{"compound": "GeSi2C2Sn", "space_group": "Pmm2, no. 25", "system": "substitutional boron on the carbon site (B_C) (next to 4 Si), 1 in 8", "method": "r2SCAN", "unit cell dimension a [Å]": 3.182, "b lattice parameter [Å]": 11.37, "lattice parameter c [Å]": 5.001, "doped-site bond distance d_avg, averaged over the 4 nearest neighbours [Å]": 1.980, "relative change in mean atomic volume [%]": 1.892}
{"compound": "Pd2PtHf", "space_group": "I4/mmm, no. 139", "system": "(1 0 0) slab, 9.9 Å film", "method": "LDA", "remark": "doubtful: it includes the strain energy of another functional's geometry", "E_surf [J/m²]": 2.42}
{"compound": "Zr3Pd2Al", "space_group": "P4/mmm", "method": "PBEsol", "formation energy from the elements [eV atom⁻¹]": -0.57}
{"compound": "AlNi2Ru4Ti2Si3", "space_group": "I4mm, no. 107", "method": "PBEsol", "remark": "doubtful: the cell and its end members may not have kept one structure", "ΔE_mix vs. P4mm TiRu2NiAl2 and P4mm TiRu2NiSi2 [meV per atom]": -23.83}
{"compound": "ilmenite-type ZnSnO3", "space_group": "R-3", "system": "(11-20) surface, 5.3 Å film", "method": "rigid-ion Morse (force field)", "E_surf [J/m²]": 1.77}
{"compound": "La2Ni3Ga2", "space_group": "P21/m", "method": "r2SCAN", "unit cell dimension a [Å]": 4.101, "b lattice parameter [Å]": 7.042, "lattice parameter c [Å]": 9.228}
{"compound": "cadmium diarsenide", "space_group": "P21/c, no. 14", "system": "(0 0 1) slab, 4.1 Å film", "method": "PBEsol", "valence band maximum below the vacuum level [eV]": 5.16}
{"compound": "SnWS2Te2", "space_group": "Cm, no. 8", "system": "substitutional antimony on the tellurium site (Sb_Te) (9-fold site), 1 in 12", "method": "r²SCAN+rVV10+SOC", "density of states N(E) averaged over approximately EF ± 0.4 eV [states/eV per atom]": 0.344}